Simulation summary

* cubic MgO (No. 225), Al-vacancy pair (Al_Mg–Vac_Mg), charge +1, spin 1, about C2v symmetry, nucleus: Mg with 6 O at 2.04 to 2.15 Å, 2.15 Å from the atom with the most spin, mean of 4 alike: DD-PBE0 on HSE06 geometries (remark: the isotropic part lacks core polarization) A_iso(²⁵Mg) 1.07 MHz, ²⁵Mg axial hyperfine parameter b (A∥ = a + 2b) -0.12 MHz